First-principles data

| Crystal | Case | Theory | Remark | Result |
|---|---|---|---|---|
| Mo(110), with half a layer of O in threefold hollows (2×1) | N atom (in H3N2; bonded to H and N, and to 2 Mo of the surface) of the adsorbed product of the step N2H4 → NHNH2* + H* (N2H4 dissociates at a bond to H), coverage 0.89 per nm² | PBEsol ΔSCF on r2SCAN+rVV10 geometries | not checked against measurements; the product may have lower forms | work-function-corrected N 1s BE shift (adsorbate-free surface Φ added) relative to N bonded to 2 H and N in gas-phase N2H4 -1.46 eV |
| amorphous In-Ga-Zn oxide (In:Ga:Zn = 2:3:1) | In atom (neighbours O at 2.11, 2.11, 2.12, 2.19 and 2.25 Å; nearest metal In at 3.14 Å; 2.17 Å from the defect) at an O vacancy (charge +1; the missing O was bonded to 3 In; nearest metals In at 1.7 Å, In at 2.2 Å, In at 2.3 Å, Ga at 3.1 Å and Zn at 3.4 Å) | HSE06 on r2SCAN geometries | a learned potential made the glass; this form is never the stable one in HSE06 | s-like net spin within the atom's PAW radius 0.014 electrons; α minus β p-electron population in the atom's PAW sphere 0.009 electrons; nd↑ − nd↓ in the atom's PAW sphere 0.006 electrons |